When the band of the Si-H stretch of SiH bonded to three Si (2 modes per cell) at the reacting site before the step SiH2Cl2(g) → SiH2Cl* + Cl* (at two bonded surface atoms (bare Si and bare Si)) on Si(110) with adsorbed H covering the rest of the surface (lateral cell size 1.3 nm²) is calculated with GGA-PBEsol (remark: not checked against measurements), the IR intensity per cell from the dynamic dipole normal to the surface is 14 km/mol.